Simulation summary

Zr2GaN (R-3m) by HSE06 -> atomic volume 15.9 Å3/atom
Cu2GeS2Se (No. 44) by r²SCAN -> lowest Γ-point phonon frequency excluding acoustic modes (imaginary reported as negative) 68.23 cm^-1
Ti2Nb2SeS (Imma), +2.25% shear strain between [010] and [001] by rVV10 -> DOS within ~0.4 eV of EF 0.670 states/eV per atom, E_strained − E_unstrained 0.812 meV atom⁻¹, shear stress component 0.636 GPa
Au2ZnSiTe4 (No. 121) by PET-OMat-S (machine-learned potential) -> E_form -0.13 eV/atom
Fe2CoSn (No. 216) by BEEF-vdW -> total magnetic moment per atom 1.41 Bohr magnetons per atom
Mg3HfTi2Ir3Ga3 (No. 44) by WC (remark: doubtful) -> me* 1.46 m_0
Rb2P3N3 (Fmmm) by PET-OMAD-S (machine-learned potential) -> atomic volume 23.8 Å3/atom
YNaSTe (No. 160) by HSE06 -> calculated electronic band gap 1.98 eV